Crystal & Symmetry & Case & Method & Density of states within about 0.2 eV of the Fermi energy [states/eV per atom] \\
\hline
Pd (111) & Fm-3m & 11.2 Å thin film & GGA-PBEsol & 2.241 \\